DFT results

At the optB88-vdW level, Cu1 Lu1 O2 (P6_3/mmc) (remark: doubtful) shows a directional harmonic mean hole mass ⟨1/mh*⟩⁻¹ of 1.418 m₀.

According to r2SCAN, Hg1 S2 Sn1 (R-3m) (remark: doubtful: the gap is so narrow that the bands may be inverted) has a directional harmonic mean hole mass ⟨1/mh*⟩⁻¹ of 0.715 m₀.

According to rMGGAC, Al2 As3 Ga1 (C222_1) has a directional harmonic mean hole mass ⟨1/mh*⟩⁻¹ of 0.284 m₀.

At the r2SCAN level, Al2AsSb (R3m) shows a directional harmonic mean hole mass ⟨1/mh*⟩⁻¹ of 0.256 m₀.

At the PBEsol level, ordered Ca0.8Sr0.2O (I4/m) (remark: doubtful) shows a directional harmonic mean hole mass ⟨1/mh*⟩⁻¹ of 0.838 m₀.

According to HISS, As1 Ba1 Ir1 O6 (P312) has a directional harmonic mean hole mass ⟨1/mh*⟩⁻¹ of 2.184 m₀ and a max. atomic spin moment ms of 1.078 μ_B.

According to PBEsol, Ag1 Al1 Se4 Zn2 (I-42m) has a directional harmonic mean hole mass ⟨1/mh*⟩⁻¹ of 0.270 m₀, a VRH shear modulus G of 23.54 GPa, an aggregate Young's modulus Y (VRH) of 62.87 GPa, a stiffness matrix element C11 of 83.95 GPa, a stiffness matrix element C12 of 53.46 GPa and a stiffness matrix element C13 of 54.19 GPa.

According to vdW-DF-C09, Hf2 Pt1 S3 Se3 (P3m1) has a directional harmonic mean hole mass ⟨1/mh*⟩⁻¹ of 0.269 m₀.

According to LDA, Cd1 Mg2 Se2 Te1 (Cc) (remark: doubtful) has a directional harmonic mean hole mass ⟨1/mh*⟩⁻¹ of 0.379 m₀.

According to r2SCAN+D3(BJ), Ge2BiSbSe6 (R3) has a directional harmonic mean hole mass ⟨1/mh*⟩⁻¹ of 0.418 m₀, a highest Γ-point phonon frequency of the simulation cell of 321.4 cm-1 and a mixing enthalpy with respect to R-3 GeBiSe3 and R-3 GeSbSe3 of 0.079 meV atom⁻¹.

According to HLE17, ordered ZnSe0.5Te0.5 (P3m1) has a directional harmonic mean hole mass ⟨1/mh*⟩⁻¹ of 0.384 m₀.

According to PBEsol, Be3 Hg1 S2 Se2 (Cmm2) (remark: doubtful) has a directional harmonic mean hole mass ⟨1/mh*⟩⁻¹ of 0.651 m₀.

At the HSE06 level, Mg4SO3 (Amm2) (remark: doubtful) shows a directional harmonic mean hole mass ⟨1/mh*⟩⁻¹ of 0.743 m₀.

According to r2SCAN, Ga4Al3N7 (R3m) has a directional harmonic mean hole mass ⟨1/mh*⟩⁻¹ of 0.764 m₀, a VRH shear modulus G of 186.2 GPa, an aggregate Young's modulus Y (VRH) of 450.6 GPa, a stiffness matrix element C11 of 567.4 GPa and a stiffness matrix element C12 of 130.9 GPa.

According to GLLB-SC, rutile SnO2 (P4_2/mnm) (under 10 GPa pressure) has a directional harmonic mean hole mass ⟨1/mh*⟩⁻¹ of 2.807 m₀.

According to PBEsol, Ga1 In1 Te4 Zn1 (I-4) has a directional harmonic mean hole mass ⟨1/mh*⟩⁻¹ of 0.182 m₀.